First-principles data

monoclinic zirconium(IV) oxide, Al-C pair ($\mathrm{Al_{Zr}}$–$\mathrm{C_{O}}$), charge 0, spin 1/2, on the O site with 3 Zr at a mean 2.09 Å, about C1 symmetry, nucleus: O with 1 C at 1.45 Å and 3 Zr at 2.15 to 2.29 Å, 1.45 Å from the atom with the most spin by DFT-HSE06 (remark: this charge is never the stable one) -> net p spin on the atom (in its PAW sphere) 0.051 electrons
GaN (gallium mononitride), F-Li pair ($\mathrm{F_{N}}$–$\mathrm{Li_{Ga}}$), charge +1, spin 1/2, about Cs symmetry, nucleus: Li with 3 N at 1.92 to 2.37 Å and 1 F at 2.07 Å, part of the defect, 2.37 Å from the atom with the most spin by DFT-HSE06 -> net p spin on the atom (in its PAW sphere) 0.002 electrons
ZnO (zinc monoxide), Ag-In pair ($\mathrm{Ag_{Zn}}$–$\mathrm{In_{Zn}}$), charge +1, spin 1/2, about C1 symmetry, nucleus: O with 3 Zn at 1.93 to 1.99 Å and 1 Ag at 2.07 Å, 2.07 Å from the atom with the most spin by DFT-HSE06 -> net p spin on the atom (in its PAW sphere) 0.125 electrons
monoclinic gallium sesquioxide, Pb-on-Ga substitution, charge 0, spin 1/2, on the Ga site with 6 O at a mean 2.00 Å, about Cs symmetry, nucleus: O with 2 Ga at 1.81 Å and 1 Pb at 2.19 Å, 2.19 Å from the atom with the most spin by DFT-HSE06 (remark: this charge is never the stable one) -> net p spin on the atom (in its PAW sphere) 0.080 electrons
MgO (magnesium monoxide), Sc-H pair ($\mathrm{Sc_{Mg}}$–$\mathrm{H_{i}}$), charge +1, spin 1/2, about C3v symmetry, nucleus: O with 1 H at 1.98 Å, 5 Mg at 2.08 to 2.23 Å and 1 Sc at 2.13 Å, 1.98 Å from the atom with the most spin, mean of 3 alike by DFT-HSE06 (remark: this charge is never the stable one) -> net p spin on the atom (in its PAW sphere) 0.081 electrons
hafnon (hafnium(IV) silicate), Al-H pair ($\mathrm{Al_{Si}}$–$\mathrm{H_{i}}$), charge -1, spin 1/2, about C1 symmetry, nucleus: O with 1 Al at 1.75 Å, 1 H at 1.90 Å and 2 Hf at 2.04 to 2.20 Å, 1.9 Å from the atom with the most spin by DFT-HSE06 (remark: this charge is never the stable one) -> net p spin on the atom (in its PAW sphere) 0.098 electrons
ordered Hf$_{0.5}$Zr$_{0.5}$O$_2$ (space group Pc), Y-Y pair ($\mathrm{Y_{Hf}}$–$\mathrm{Y_{Zr}}$), polar orthorhombic phase, Hf and Zr in alternate (001) planes, charge -1, spin 1/2, about C1 symmetry, nucleus: O with 2 Hf at 2.05 to 2.28 Å and 1 Zr at 2.18 Å, 2.36 Å from the atom with the most spin by DFT-HSE06 (remark: this charge is never the stable one) -> net p spin on the atom (in its PAW sphere) 0.227 electrons
monoclinic hafnium(IV) oxide (space group P2$_1$/c), Pb-on-Hf substitution, charge -1, spin 1/2, about C1 symmetry, nucleus: O with 3 Hf at 2.12 to 2.19 Å and 1 Pb at 2.30 Å, 2.3 Å from the atom with the most spin by DFT-HSE06 (remark: this charge is never the stable one) -> net p spin on the atom (in its PAW sphere) 0.084 electrons
hexagonal lanthanum sesquioxide, F-vacancy pair ($\mathrm{F_{O}}$–$\mathrm{V_{O}}$), charge -2, spin 3/2, on the O site with 6 La at a mean 2.73 Å and the O site with 4 La at a mean 2.39 Å, about Cs symmetry, nucleus: O with 4 La at 2.30 to 2.43 Å, 2.43 Å from the atom with the most spin, mean of 2 alike by DFT-HSE06 (remark: the ground state is unsure) -> net p spin on the atom (in its PAW sphere) 0.023 electrons
wurtzite AlN (space group P63mc), C on N's site next to Ti on Al's site, charge -1, spin 1/2, about Cs symmetry, nucleus: N with 3 Al at 1.85 to 1.86 Å and 1 Ti at 2.10 Å, 2.1 Å from the atom with the most spin by DFT-HSE06 -> net p spin on the atom (in its PAW sphere) 0.004 electrons
hexagonal boron nitride, Al-Si pair ($\mathrm{Al_{B}}$–$\mathrm{Si_{B}}$), at the measured lattice, charge 0, spin 1/2, about C1 symmetry, nucleus: N with 2 B at 1.42 to 1.44 Å and 1 Si at 1.70 Å, 1.7 Å from the atom with the most spin by DFT-HSE06 -> net p spin on the atom (in its PAW sphere) 0.032 electrons
tetragonal germanium(IV) oxide, As-vacancy pair ($\mathrm{As_{Ge}}$–$\mathrm{V_{O}}$), charge 0, spin 1/2, about Cs symmetry, nucleus: O with 2 Ge at 1.84 to 1.85 Å and 1 As at 2.00 Å, 3.49 Å from the atom with the most spin, mean of 2 alike by DFT-HSE06 (remark: this charge is never the stable one) -> net p spin on the atom (in its PAW sphere) 0.013 electrons
rutile tin(IV) oxide (space group P4$_2$/mnm), Zn-on-Sn substitution, charge +2, spin 2, about C2v symmetry, nucleus: O with 2 Sn at 2.16 Å and 1 Zn at 2.33 Å, with the most spin, mean of 2 alike by DFT-HSE06 (remark: a lower, rearranged state exists) -> net p spin on the atom (in its PAW sphere) 0.736 electrons
tetragonal SrTiO3 (space group I4/mcm), Pt on Ti's site, charge -1, spin 1/2, about C1 symmetry, nucleus: O with 1 Ti at 1.79 Å, 1 Pt at 2.17 Å and 3 Sr at 2.54 to 2.77 Å, 2.17 Å from the atom with the most spin by DFT-HSE06 (remark: some of the distortion may be the host's own) -> net p spin on the atom (in its PAW sphere) 0.085 electrons
α-Al2O3 (space group R-3c), Zn on Al's site next to a vacancy of Al, charge -2, spin 1, about C1 symmetry, nucleus: O with 4 Al at 1.85 to 2.08 Å, 2.29 Å from the atom with the most spin by DFT-HSE06 -> net p spin on the atom (in its PAW sphere) 0.115 electrons
rutile TiO2 (space group P42/mnm), Mg on Ti's site next to interstitial H, charge 0, spin 1/2, about C1 symmetry, nucleus: O with 3 Ti at 1.95 to 1.97 Å, 2.73 Å from the atom with the most spin by DFT-HSE06 (remark: this charge is never the stable one) -> net p spin on the atom (in its PAW sphere) 0.025 electrons